Fe2CrF7 in C2/m; r²SCAN+U; calculated smallest direct gap 1.32 eV
Ru2La3Si3 in Cmcm; DFT (r2SCAN); formation energy -0.75 eV atom⁻¹
CuPtHf in Cmcm, compare: elements; DFT-PBE; equilibrium volume V0 (GGA-PBE) 16.80 Å³/atom; energy of formation calculated with the PBE functional -0.765 eV atom⁻¹
CoZnSe2 in R3m; DFT (r2SCAN); formation energy -0.57 eV atom⁻¹
Ba3CaMn3O9 in P-6m2; PBE+U; largest atomic magnetic moment 4.15 Bohr magnetons; μ_0M_s 0.00 T; energy of the lowest non-ferromagnetic order relative to the ferromagnetic state -61 meV per magnetic atom
FeMgKF6 in Ima2; r²SCAN+U; calculated Eg 3.94 eV
Mo2K3F9 in R3m; DFT-PBE; formation energy -2.58 eV atom⁻¹
rock-salt SrSe; r²SCAN+rVV10; calculated Eg 2.59 eV; vs measured: band gap = 3.81 eV (NaCl type, single crystal, 2 K, indirect, X conduction band to Gamma valence band)